DFT results

1. CaF2 (Fm-3m), Co substituting for Ca, 1 in 8: PBEsol0 calculated E_gap (HOMO-LUMO) 6.747 eV, net spin magnetization integrated over the cell 3 μ_B, highest spin moment of any atom 2.745 μ_B
2. Al3BNP3 (Cm), (010) surface, 8.7 Å film: LDA (remark: doubtful: it includes the strain energy of another functional's geometry) surface energy per unit area 0.7 J m-2
3. orthorhombic Si2CSn (Fmm2), (100) surface, 5.5 Å thick film: HISS calculated bandgap 0.9 eV
4. monoclinic Al2CaSiO6 (Cc), aluminum-site germanium (4-fold site), substituted fraction x = 1/8: r2SCAN+D3(BJ) net spin magnetization integrated over the cell 1 μ_B, highest spin moment of any atom 0.165 μ_B
5. rhombohedral BiSnAg (R-3m), (11-20) surface, 9.0 Å thick film: HSE06 calculated bandgap 0.0 eV
6. Ba2Ag2S2Se (C2/m), (001) surface, 17.8 Å film: r2SCAN+SOC E_vac − E_VBM 4.4 eV
7. cubic IrWO6 (Fm-3m): r²SCAN density of electronic states g(E) within roughly 0.4 eV on either side of the Fermi level 0.515 states/eV per atom
8. monoclinic TlPO3 (P2_1/c), (001) surface, 6.0 Å thick film: HSE12s calculated direct gap Eg,dir 5.333 eV
9. rhombohedral Zn5Cd2S5Se2 (R3m), selenium-site antimony (next to 1 Cd and 3 Zn), x_Sb = 25%: r²SCAN calculated E_gap (HOMO-LUMO) 0.000 eV
10. tetragonal ordered Ta2.5Nb0.5Rh (P-4m2), neutral vacancy on the tantalum sublattice (site 2 of 2), 32-atom supercell, referenced to the pure elements: PBEsol defect formation energy 3.4 eV
11. ScHf2Zn3 (P4/mmm): PBEsol volume 17 A^3/atom
12. Y2RhPd (P4/mmm), Li substituting for Pd, 1 in 8: r2SCAN+rVV10 energy of substitution 1.8 eV
13. cubic InCu2Hf (Fm-3m), (110) surface, 4.5 Å thick film: BEEF-vdW electron work function 4.3 eV
14. monoclinic PbAg6Mg5 (C2/m): HSE12s density of electronic states g(E) within roughly 0.4 eV on either side of the Fermi level 0.233 states/eV per atom
15. Ba2V2O7 (P-1), Mo substituting for V (5-fold site), 1 in 8: PBEsol (remark: doubtful: the cell isn't fully relaxed) net spin magnetization integrated over the cell 1 μ_B, highest spin moment of any atom 0.312 μ_B
16. monoclinic ordered Cd0.6Hg0.4S0.4Te0.6 (Cm): r²SCAN calculated direct gap Eg,dir 0.163 eV